DFT (PBEsol) predicts that Os2Si2U (No. 139) has a shear modulus of 91 GPa and a Young's modulus of 239 GPa.
r2SCAN meta-GGA predicts that MnO28Ti3V8 (No. 148) has a shear modulus of 38 GPa and a Young's modulus of 96 GPa.
r2SCAN meta-GGA predicts that Ba6O8Zr (No. 225) has a shear modulus of 41 GPa and a Young's modulus of 106 GPa.
r2SCAN meta-GGA predicts that Hf15O32V (No. 1) has a shear modulus of 108 GPa and a Young's modulus of 274 GPa.